Simulation summary

According to RPBE on rescaled r²SCAN geometries, the N-O pair (interstitial N and interstitial O) in cubic copper (Fm-3m) (108-site supercell) (remark: not checked against measurements; may not be converged with the k-mesh; only an order of magnitude, with no vibrational entropy) has a log10 of the equilibrium association constant K = [XY]/([X][Y]) in dilute solution at 100 °C (pair and free-solute concentrations per host atom) of 2.1 and a log10 of the equilibrium association constant K = [XY]/([X][Y]) in dilute solution at 400 °C (pair and free-solute concentrations per host atom) of 1.8.